Task: estimate the mBJ result for Bi2Si2O7 (space group C2/m) (+0.5% biaxial strain in the (001) plane).
Answer: conduction-band effective mass 0.83 mₑ

Q: What does DFT (LDA) give for Mg2GeSiN4 (space group I-42m, no. 121)?
A: The conduction-band effective mass is 0.30 mₑ.